Calculated properties

GGA-PBEsol predicts that a nanosheet of BSb has a calculated energy gap of 0.31 eV.
HSE06@PBE gives MoW3O12 in No. 107 a calculated energy gap of 2.00 eV.
r2SCAN0 predicts that Al2GaSb3 in No. 8 (Imm2 order) has a calculated energy gap of 2.35 eV.
B3LYP predicts that MgHgCl4 in P-4m2 (at 4 GPa) has a calculated energy gap of 3.64 eV.